Calculated properties

Si3C2Ge(100) surface in I-4m2, 9.8 Å film by PBEsol → γ_surf 1.14 J m-2
ZnInAlO4 (zinc indium aluminum oxide) in Imma by PBEsol → cell parameter a 5.916 angstrom, lattice parameter b 6.119 angstrom, cell parameter along the c axis 8.589 angstrom, ρ 5.793 g/cc, mean nearest-neighbour distance 1.974 angstrom, mean bond length at the In site for 6-fold coordination 2.143 angstrom
Ga2BSbAs2 in P3m1 by HSEsol → calculated smallest valence-to-conduction band gap at the same k-point 1.441 eV
orthorhombic Ag2SO4(001) surface, 12.3 Å film by LAK → electron affinity χ 4.79 eV
NbTaAsP(100) surface in Imm2, 8.4 Å film by r2SCAN → γ_surf 2.57 J m-2
Ta2O5 in Pmmn, (010) surface, 6.5 Å film by rev-vdW-DF2 → ionization energy 5.81 eV
MnCo2Ge (manganese cobalt germanide) in Fm-3m, substitutional Ni impurity at the Co site (Ni_Co), 6.25% Ni by PBE → N(E) within ~0.4 eV of EF 0.415 states/eV per atom, net spin magnetization integrated over the cell 41 Bohr magnetons, maximum local spin moment 3.145 Bohr magnetons
BN in Fmm2, sheet, 1 layer by PBE → calculated band-gap energy 4.67 eV [measured: BN (hexagonal, P63/mmc): band gap = 5.9 eV (monolayer, 298 K, approximate value)]
TaCo2Cu intermetallic in P3m1, (11-20) slab, 5.3 Å film by EAM (force field) → γ_surf 1.78 J m-2
WMo4 intermetallic in Fmmm by LDA → N(E) within ~0.2 eV of EF 0.598 states/eV per atom
MoSSe, neutral S vacancy in a sheet, 36-atom cell, from the pure elements by MACE-MPA-0 (machine-learned potential) → formation energy E_f 2.77 eV
HfWN2 in P-6m2 by PBE → cell parameter a 2.966 angstrom, cell parameter along the c axis 5.753 angstrom, ρ 14.79 g/cc, mean nearest-neighbour distance 2.195 angstrom, smallest interatomic separation 2.152 angstrom
Ge7Si5 in P3m1 by MACE-MPA-0 (machine-learned potential) → modulus of rigidity (Hill average) 48.21 GPa, isotropic Young's modulus in the Voigt–Reuss–Hill (VRH) scheme 120.1 GPa, C11 142.8 GPa, C12 52.42 GPa, C13 34.61 GPa, C33 179.3 GPa
RuGe (ruthenium germanide) in Pm-3m, (110) slab, 4.2 Å film by r2SCAN → mean nearest-neighbour distance 2.570 angstrom, film thickness t from the outermost nuclear positions 2.189 angstrom, smallest interatomic separation 2.570 angstrom
Co2Cu in P-3m1, Zn substituting for Co, 1 in 18 by PBE (remark: doubtful: it includes the strain energy of another functional's geometry) → substitutional energy -0.07 eV
Hf3TaTi4Si8 in Pm, neutral Ti vacancy (site 3 of 4), 32-atom cell by PBEsol → average nearest-neighbor outward relaxation at the defect site -0.042 angstrom, largest displacement magnitude among host-lattice atoms 0.103 angstrom
1T-TaS2, 2D sheet, 1 layer by LDA → N(E) within ~0.2 eV of EF 0.472 states/eV per atom
PrYAl4 in F-43m by r2SCAN → N(E) within ~0.4 eV of EF 1.083 states/eV per atom, spin polarization ratio near the Fermi energy 52.98 %, maximum local spin moment 2.080 Bohr magnetons
Sc4AlN5 (scandium aluminum nitride) in C2/m by PBEsol (remark: doubtful: it includes the strain energy of another functional's geometry) → E_form -1.88 eV per atom
CdZnO2 (cadmium zinc oxide) in P3m1, neutral Zn vacancy (V_Zn) (site 1 of 2), 32-atom cell by PBEsol (remark: doubtful: the moment doesn't fit the electron count, so bands are partly filled on this k-mesh) → net spin magnetization integrated over the cell 1.742 Bohr magnetons, maximum local spin moment 0.298 Bohr magnetons
W3Mo2Ru intermetallic in Amm2 by r2SCAN (remark: doubtful: the cell and its end members may not have kept one structure) → E_mix (ref. WMo and WRu, both Amm2) 83.87 meV per atom
AlB2-type YB2 in P6/mmm, S substituting for B, 1 in 16 by PBEsol → N(E) within ~0.4 eV of EF 0.285 states/eV per atom
PtNiTe2 (platinum nickel telluride) in P-3m1, (10-10) slab, 7.2 Å film by PBE → γ_surf 0.33 J m-2
TiTaAlC in P-3m1, (11-20) surface, 4.6 Å film by r2SCAN → N(E) within ~0.2 eV of EF 0.575 states/eV per atom